Computed values

Compound; System; Method; Remark; Result
amorphous HfO2 surface with an OH density of 6.7 nm⁻²; "reaction O-[C3H9Si]* + HfI4 → O-HfI3* + [C3H9Si]I at a full inhibitor layer of (dimethylamino)trimethylsilane (bound by SiMe3(NMe2) + H* → SiC3H9* + C2H7N; 2.5 per nm²), less one molecule per cell,, 1.19 nm² cell, gas at 10 Pa"; transition-state theory on ωB97M-V//r2SCAN+rVV10; "not checked against measurements; one patch of a glass that a learned potential made; with estimated vibrations"; "log10 of the net turnover frequency in s⁻¹ at 150 °C, neglecting competing reactions -6.0; log10 of the net turnover frequency in s⁻¹ at 250 °C, neglecting competing reactions -2.4; log10 of the net turnover frequency in s⁻¹ at 350 °C, neglecting competing reactions -0.8"
clean Ru(0001) surface; "reaction [C2H3O2]* + Ru(C6H6)(chd) → [C2H3O2]Ru(C6H6)* + chd (Ru(C6H6)(chd) = (benzene)(1,3-cyclohexadiene)ruthenium) at a full inhibitor layer of acetic acid (bound by AcOH → C2H3O2* + ½ H2; 7.6 per nm²), 1.57 nm² cell, gas at 10 Pa"; transition-state theory on optB88-vdW//r2SCAN+rVV10; "not checked against measurements; from a constrained structure, not a true saddle; the true top may be higher; with estimated vibrations"; "log10 of the net turnover frequency in s⁻¹ at 150 °C, neglecting competing reactions -30.2; log10 of the net turnover frequency in s⁻¹ at 250 °C, neglecting competing reactions -24.2; log10 of the net turnover frequency in s⁻¹ at 350 °C, neglecting competing reactions -20.1"
amorphous SiO2 with 4.1 OH per nm²; "reaction [C3H8Si]H* + RuO4 → [C3H8Si]ORuO2(OH)* at a full inhibitor layer of (dimethylamino)trimethylsilane (bound by SiMe3(NMe2) + H* → SiC3H9* + C2H7N; 2.8 per nm²), 1.45 nm² cell, gas at 10 Pa"; transition-state theory on HSE06-D3(BJ)//r2SCAN+rVV10; "not checked against measurements; an unconfirmed saddle; one patch of a glass that a learned potential made; the product can fall back, so it assumes a further step that takes 1 s; the slab has a lower form; with estimated vibrations"; "log10 of the net turnover frequency in s⁻¹ at 150 °C, neglecting competing reactions -7.8; log10 of the net turnover frequency in s⁻¹ at 250 °C, neglecting competing reactions -6.2; log10 of the net turnover frequency in s⁻¹ at 350 °C, neglecting competing reactions -5.1"
clean Cu(111) surface; "reaction C8H17S* → C8H17* + S* at a full inhibitor layer of 1-octanethiol (bound by OctSH → C8H17S* + ½ H2; 6.1 per nm²), 1.48 nm² cell"; transition-state theory on r2SCAN+rVV10; "this method missed its lab check on layers' densities and losses; the product can fall back, so it assumes a further step that takes 1 s; the products may lie far above their lowest places"; "log10 of the net turnover frequency in s⁻¹ at 150 °C, neglecting competing reactions -17.2; log10 of the net turnover frequency in s⁻¹ at 250 °C, neglecting competing reactions -13.9; log10 of the net turnover frequency in s⁻¹ at 350 °C, neglecting competing reactions -11.6; log10 of the net turnover frequency in s⁻¹ at 450 °C, neglecting competing reactions -10.0"
amorphous Al2O3 surface with an OH density of 7.2 nm⁻²; "reaction O-H* + Ru(tmm)(CO)3 → O-Ru(CO)3(tmm·H)* (Ru(tmm)(CO)3 = tricarbonyl(trimethylenemethane)ruthenium) at a full inhibitor layer of acetylacetone (enol) (bound by Hacac + OH* → C5H7O2* + H2O; 3.6 per nm²), less one molecule per cell,, 1.11 nm² cell, gas at 10 Pa"; transition-state theory on rev-vdW-DF2//r2SCAN+rVV10; "not checked against measurements; an unconfirmed saddle; one patch of a glass that a learned potential made; the product can fall back, so it assumes a further step that takes 1 s; the slab has a lower form; with estimated vibrations"; "log10 of the net turnover frequency in s⁻¹ at 150 °C, neglecting competing reactions -21.6; log10 of the net turnover frequency in s⁻¹ at 250 °C, neglecting competing reactions -20.2; log10 of the net turnover frequency in s⁻¹ at 350 °C, neglecting competing reactions -19.2"
bare W(110); "reaction [C2H5S]* + HfCl4 → Cl* + [C2H5S]HfCl3* at a full inhibitor layer of diethyl sulfide (bound by Et2S → C2H5S* + C2H5*; 2.7 per nm²), 1.48 nm² cell, gas at 10 Pa"; transition-state theory on rev-vdW-DF2//r2SCAN+rVV10; "not checked against measurements; an unconfirmed saddle; the product can fall back, so it assumes a further step that takes 1 s; the separated products may be too high; with estimated vibrations"; "log10 of the net turnover frequency in s⁻¹ at 150 °C, neglecting competing reactions -9.9; log10 of the net turnover frequency in s⁻¹ at 250 °C, neglecting competing reactions -10.7; log10 of the net turnover frequency in s⁻¹ at 350 °C, neglecting competing reactions -11.2"
non-crystalline Si3N4 with 4.3 surface NH2 and 4.3 surface NH per square nanometer; reaction AlH3(NMe3) → AlH3* + NMe3 (AlH3(NMe3) = trihydrido(trimethylamine)aluminium), 1.16 nm² cell, gas at 10 Pa; transition-state theory on r2SCAN+rVV10; "this method missed its lab check on sticking probabilities; its edge-sharing tetrahedra may be unusually reactive; one patch of a glass that a learned potential made; the saddle may be that of another motion; the slab has a lower form"; "log10 of the net turnover frequency in s⁻¹ at 150 °C, neglecting competing reactions 4.4; log10 of the net turnover frequency in s⁻¹ at 250 °C, neglecting competing reactions 4.4; log10 of the net turnover frequency in s⁻¹ at 350 °C, neglecting competing reactions 4.3; log10 of the net turnover frequency in s⁻¹ at 450 °C, neglecting competing reactions 4.1"
clean Mo(110) surface; "reaction [C6H5N]H* + GaMe3 → [C6H5N]GaMe2* + CH4 (GaMe3 = trimethylgallium) at a full inhibitor layer of aniline (bound by aniline → C6H6N* + ½ H2; 2.6 per nm²), 1.54 nm² cell, gas at 10 Pa"; transition-state theory on optB88-vdW//r2SCAN+rVV10; "not checked against measurements; with estimated vibrations"; "log10 of the net turnover frequency in s⁻¹ at 150 °C, neglecting competing reactions -10.8; log10 of the net turnover frequency in s⁻¹ at 250 °C, neglecting competing reactions -9.0; log10 of the net turnover frequency in s⁻¹ at 350 °C, neglecting competing reactions -7.7"
amorphous WO3 with 4.1 OH per nm² (a model of tungsten's native oxide); "reaction [C2H3O2]* + MoO2Cl2 → Cl* + [C2H3O2]MoO2Cl at a full inhibitor layer of acetic acid (bound by AcOH + OH* → C2H3O2* + H2O; 3.4 per nm²), 1.46 nm² cell, gas at 10 Pa"; transition-state theory on optB88-vdW//r2SCAN+rVV10; "not checked against measurements; one patch of a glass that a learned potential made; with estimated vibrations"; "log10 of the net turnover frequency in s⁻¹ at 250 °C, neglecting competing reactions -12.7; log10 of the net turnover frequency in s⁻¹ at 400 °C, neglecting competing reactions -10.1; log10 of the net turnover frequency in s⁻¹ at 550 °C, neglecting competing reactions -8.3"
TiN(111) + 1 ML O (next-layer N sites) + 1/3 ML H (on O); reaction OH* + EtOH → OEt* + H2O (EtOH = ethanol), 0.93 nm² cell, gas at 10 Pa; transition-state theory on rev-vdW-DF2//r2SCAN+rVV10; this method missed its lab check on sticking probabilities; "log10 of the net turnover frequency in s⁻¹ at 150 °C, neglecting competing reactions -19.4; log10 of the net turnover frequency in s⁻¹ at 250 °C, neglecting competing reactions -15.8; log10 of the net turnover frequency in s⁻¹ at 350 °C, neglecting competing reactions -13.3; log10 of the net turnover frequency in s⁻¹ at 450 °C, neglecting competing reactions -11.4"